{"compound": "(011) Nb2V4O9 surface", "space_group": "Cc, No. 9", "method": "r2SCAN", "remark": "may be polar", "surface formation energy [J/m2]": 1.49}
{"compound": "(110) B2 cobalt monoaluminide surface", "method": "r2SCAN", "surface formation energy [J/m2]": 2.39}
{"compound": "Li5SbTe", "space_group": "I41md", "system": "(112) surface", "method": "r2SCAN+rVV10", "surface formation energy [J/m2]": 0.47}
{"compound": "NaMn3AlO8", "space_group": "R-3m", "system": "(12-32) surface", "method": "r2SCAN", "remark": "may be polar", "surface formation energy [J/m2]": 1.39}